First-principles data

aqueous cleavage of the Ge-H bond of GeH(GeH3)2-H (a cluster model of germanium) by water (helped by F⁻), 3 further explicit waters, etchant at 1 mol/L, direct path with no adduct
functional: LC-ωPBE-D3(BJ)/SMD//B3LYP-D4
remark: this method missed its lab check; ωB97M-V's barriers for Ge and SiGe are far above those from measured etch rates
ΔG‡(25 °C, largest rise from reactants or any earlier minimum): 162.5 kJ mol⁻¹
common logarithm of the transition-state theory (TST) rate per bond per second in 1 molar etchant at 25 °C: -15.7

the aqueous cleavage of the Si-N bond of Si(NH2)2(OH)-NHSiH3 (a cluster model of silicon nitride) by H3PO4, 3 further explicit waters, etchant at 1 mol/L, associative path
functional: r2SCAN-D4/SMD//B3LYP-D4
remark: this method missed its lab check; probably overstates the barrier, as another protonated group would leave first; ωB97M-V's Si-N barriers are far below those from measured etch rates
overall free-energy barrier ΔG‡ (25 °C, largest climb from the reactants or any earlier minimum, even an off-pathway one): 46.3 kJ mol⁻¹
common logarithm of the transition-state theory (TST) rate per bond per second in 1 molar etchant at 25 °C: 4.7

the aqueous cleavage of the Mo-O bond of MoO2(OH)-OMoO2OH (a cluster model of MoO3) by HF2⁻ with NH4⁺, 3 further explicit waters, etchant at 1 mol/L, its parts already together, a path on which the metal first binds the new group
functional: ωB97M-V/C-PCM//B3LYP-D4
remark: this method missed its lab check; the metal has fewer neighbors than in many solids, so may react far more easily than its film; the metal may hold too few waters; ωB97M-V's barriers on metals are below measured ones; forms with a further bridge, which can be much lower, were left out
ΔG‡(25 °C, largest rise from reactants or any earlier minimum): 20.4 kJ mol⁻¹
log10 of the Eyring rate constant per bond (s⁻¹) at 25 °C and 1 M preassociated etchant: 9.2

the aqueous oxidation of the Si-H bond of Si(GeH3)3-H (a cluster model of SiGe) by HO2⁻, 3 further explicit waters, etchant at 1 mol/L, multistep oxidation
functional: ωB97M-V/C-PCM//B3LYP-D4
remark: this method missed its lab check; probably too high, as this functional overestimates saddles with a long O-O bond
ΔG‡(25 °C, largest rise from reactants or any earlier minimum): 86.4 kJ mol⁻¹
common logarithm of the transition-state theory (TST) rate per bond per second in 1 molar etchant at 25 °C: -2.3

aqueous cleavage of the Si-H bond of Si(SiH3)(CH3)(OH)-H (a cluster model of silicon with carbon) by water, 3 further explicit waters, in pure water, associative path
functional: DLPNO-CCSD(T)/CBS//B3LYP-D4 plus ωB97M-V/SMD solvation
remark: this method missed its lab check
ΔG‡(25 °C, largest rise from reactants or any earlier minimum): 133.8 kJ mol⁻¹
base-10 logarithm of the per-bond Eyring rate (s⁻¹) in neat water at 25 °C: -10.6

aqueous cleavage of the Si-Ge bond of Si(OSiH3)2(GeH3)-GeH3 (a cluster model of SiGe under its native oxide) by F⁻, 3 further explicit waters, etchant at 1 mol/L, associative path
functional: LC-ωPBE-D3(BJ)/SMD//B3LYP-D4
remark: this method missed its lab check; rough, as its top isn't a saddle; ωB97M-V's barriers for Ge and SiGe are far above those from measured etch rates
ΔG‡(25 °C, largest rise from reactants or any earlier minimum): 66.6 kJ mol⁻¹
common logarithm of the transition-state theory (TST) rate per bond per second in 1 molar etchant at 25 °C: 1.1

aqueous cleavage of the Si-O bond of SiF-O at a corner of the cage Si4O6, whose other corners bear H (a cluster model of SiO2) by F⁻, 3 further explicit waters, etchant at 1 mol/L, an alternative to the lowest path found, associative path
functional: ωB97M-V/C-PCM//B3LYP-D4
remark: this method missed its lab check
ΔG‡(25 °C, largest rise from reactants or any earlier minimum): 46.3 kJ mol⁻¹

aqueous oxidation of the Si-Si bond of Si(OH)-Si at a corner of a ten-atom cage cut from silicon and capped with H, as on a (111) face (a cluster model of silicon) by HO2⁻, 3 further explicit waters, etchant at 1 mol/L, multistep oxidation
functional: PBE0-D3(BJ)/SMD//B3LYP-D4
remark: this method missed its lab check
ΔG‡(25 °C, largest rise from reactants or any earlier minimum): 44.3 kJ mol⁻¹
common logarithm of the transition-state theory (TST) rate per bond per second in 1 molar etchant at 25 °C: 5.0

Si nitride Si-N bond cleavage by F⁻ (SiF3-NHSiH3 cluster, water as solvent), 1 further explicit water, etchant at 1 mol/L, an alternative to the lowest path found, associative path
functional: ωB97M-V/C-PCM//B3LYP-D4
remark: this method missed its lab check; with so few waters the separated reactants lie too high, so the etchant seems too reactive; ωB97M-V's Si-N barriers are far below those from measured etch rates
ΔG‡(25 °C, largest rise from reactants or any earlier minimum): 83.7 kJ mol⁻¹

Ge–Si oxidation by HO2⁻(aq) in SiGe modeled as the GeH2(SiH3)-SiH3 cluster, 1 further explicit water, etchant at 1 mol/L, an alternative to the lowest path found, multistep oxidation
functional: DLPNO-CCSD(T)/CBS//B3LYP-D4 plus ωB97M-V/SMD solvation
remark: this method missed its lab check; rough, as a constrained structure stands in for a saddle; with so few waters the separated reactants lie too high, so the etchant seems too reactive; ωB97M-V's barriers for Ge and SiGe are far above those from measured etch rates
ΔG‡(25 °C, largest rise from reactants or any earlier minimum): 32.0 kJ mol⁻¹

aqueous cleavage of the Ge-O bond of GeH(GeH3)2-OH (a cluster model of germanium) by HF2⁻, 3 further explicit waters, etchant at 1 mol/L, associative path
functional: ωB97M-V/SMD//B3LYP-D4
remark: this method missed its lab check
ΔG‡(25 °C, largest rise from reactants or any earlier minimum): 49.3 kJ mol⁻¹
common logarithm of the transition-state theory (TST) rate per bond per second in 1 molar etchant at 25 °C: 4.2
per-bond log_10(k_TST/L mol⁻¹ s⁻¹) at 25 °C in the dilute limit: 4.2

the aqueous cleavage of the Si-O bond of Si(OSiH3)2Cl-OSiH3 (a cluster model of SiO2) by OH⁻, 3 further explicit waters, etchant at 1 mol/L, associative path
functional: ωB97M-V/SMD//B3LYP-D4
remark: this method missed its lab check
ΔG‡(25 °C, largest rise from reactants or any earlier minimum): 59.6 kJ mol⁻¹
common logarithm of the transition-state theory (TST) rate per bond per second in 1 molar etchant at 25 °C: 2.4
per-bond log_10(k_TST/L mol⁻¹ s⁻¹) at 25 °C in the dilute limit: 2.4

the aqueous cleavage of the Si-N bond of SiH(OH)2-NHSiH3 (a cluster model of silicon nitride) by HF, 3 further explicit waters, etchant at 1 mol/L, associative path
functional: LC-ωPBE-D3(BJ)/SMD//B3LYP-D4
remark: this method missed its lab check; ωB97M-V's Si-N barriers are far below those from measured etch rates
ΔG‡(25 °C, largest rise from reactants or any earlier minimum): 50.1 kJ mol⁻¹
common logarithm of the transition-state theory (TST) rate per bond per second in 1 molar etchant at 25 °C: 4.0

Si-Si scission by HF2⁻(aq) (Si model cluster: Si(SiH3)2(OH)-SiH3), 3 further explicit waters, etchant at 1 mol/L, associative path
functional: LC-ωPBE-D3(BJ)/SMD//B3LYP-D4
remark: this method missed its lab check; rough, as its top isn't a saddle
ΔG‡(25 °C, largest rise from reactants or any earlier minimum): 97.6 kJ mol⁻¹
common logarithm of the transition-state theory (TST) rate per bond per second in 1 molar etchant at 25 °C: -4.3

aqueous-phase Si–H hydrolysis by H2O in the SiH2(SiH3)-H cluster model of Si, 3 further explicit waters, in pure water, direct path with no adduct
functional: ωB97M-V/SMD//B3LYP-D4
remark: this method missed its lab check
ΔG‡(25 °C, largest rise from reactants or any earlier minimum): 129.6 kJ mol⁻¹
base-10 logarithm of the per-bond Eyring rate (s⁻¹) in neat water at 25 °C: -9.9

the aqueous cleavage of the Ge-H bond of GeF3-H by HF2⁻, 3 further explicit waters, etchant at 1 mol/L, associative path
functional: ωB97M-V/SMD//B3LYP-D4
remark: this method missed its lab check; ωB97M-V's barriers for Ge and SiGe are far above those from measured etch rates
ΔG‡(25 °C, largest rise from reactants or any earlier minimum): 57.0 kJ mol⁻¹
common logarithm of the transition-state theory (TST) rate per bond per second in 1 molar etchant at 25 °C: 2.8
per-bond log_10(k_TST/L mol⁻¹ s⁻¹) at 25 °C in the dilute limit: 6.6

reaction in water of the OH⁻ anion with the silicon nitride model compound Si(OH)2F-NHSiH3 to break the Si–N bond, 3 further explicit waters, etchant at 1 mol/L, associative path
functional: PBE0-D3(BJ)/SMD//B3LYP-D4
remark: this method missed its lab check; ωB97M-V's Si-N barriers are far below those from measured etch rates
ΔG‡(25 °C, largest rise from reactants or any earlier minimum): 54.8 kJ mol⁻¹
common logarithm of the transition-state theory (TST) rate per bond per second in 1 molar etchant at 25 °C: 3.2

cleavage of the Si–N bond of the silicon nitride cluster model Si(NH2)2F-NHSiH3 by HF in aqueous solution, 2 further explicit waters, etchant at 1 mol/L, an alternative to the lowest path found, associative path
functional: r2SCAN-D4/SMD//B3LYP-D4
remark: this method missed its lab check; the vibrations don't confirm a saddle; ωB97M-V's Si-N barriers are far below those from measured etch rates
ΔG‡(25 °C, largest rise from reactants or any earlier minimum): 48.5 kJ mol⁻¹

SiH2(OH)-SiF3 + HO2⁻ reaction in water (Si–Si bond oxidation, silicon cluster model), 3 further explicit waters, etchant at 1 mol/L, an alternative to the lowest path found, multistep oxidation
functional: LC-ωPBE-D3(BJ)/SMD//B3LYP-D4
remark: this method missed its lab check
ΔG‡(25 °C, largest rise from reactants or any earlier minimum): 55.2 kJ mol⁻¹

cleavage of the Ge–O bond in GeH3-OH by aqueous HF, 3 further explicit waters, etchant at 1 mol/L, associative path
functional: ωB97M-V/C-PCM//B3LYP-D4
remark: this method missed its lab check
ΔG‡(25 °C, largest rise from reactants or any earlier minimum): 69.4 kJ mol⁻¹
common logarithm of the transition-state theory (TST) rate per bond per second in 1 molar etchant at 25 °C: 0.6

reaction in water of the H2F3⁻ anion with the silicon nitride model compound Si(NH2)2(OH)-NHSiH3 to break the Si–N bond, 3 further explicit waters, etchant at 1 mol/L, associative path
functional: LC-ωPBE-D3(BJ)/SMD//B3LYP-D4
remark: this method missed its lab check; probably overstates the barrier, as another protonated group would leave first; ωB97M-V's Si-N barriers are far below those from measured etch rates
ΔG‡(25 °C, largest rise from reactants or any earlier minimum): 47.9 kJ mol⁻¹
common logarithm of the transition-state theory (TST) rate per bond per second in 1 molar etchant at 25 °C: 4.4

H3PO4-promoted Si–N hydrolysis of the silicon nitride model cluster Si(NH2)3-N(SiH3)2 in water, 3 further explicit waters, etchant at 1 mol/L, an alternative to the lowest path found, associative path
functional: ωB97M-V/SMD//B3LYP-D4
remark: this method missed its lab check; ωB97M-V's Si-N barriers are far below those from measured etch rates
ΔG‡(25 °C, largest rise from reactants or any earlier minimum): 96.2 kJ mol⁻¹

NH3-promoted Si–N hydrolysis of the silicon nitride model cluster Si(NHSiH3)2(OH)-NHSiH3 in water, 3 further explicit waters, etchant at 1 mol/L, an alternative to the lowest path found, associative path
functional: ωB97M-V/C-PCM//B3LYP-D4
remark: this method missed its lab check; ωB97M-V's Si-N barriers are far below those from measured etch rates
ΔG‡(25 °C, largest rise from reactants or any earlier minimum): 77.6 kJ mol⁻¹

aqueous cleavage of the Si-B bond of Si(OH)3-BH3⁻ (a cluster model of boron-doped silicon) by HF2⁻, 3 further explicit waters, etchant at 1 mol/L, direct path with no adduct
functional: LC-ωPBE-D3(BJ)/SMD//B3LYP-D4
remark: this method missed its lab check; continuum solvation is poor at so high a charge
ΔG‡(25 °C, largest rise from reactants or any earlier minimum): 104.0 kJ mol⁻¹
common logarithm of the transition-state theory (TST) rate per bond per second in 1 molar etchant at 25 °C: -5.4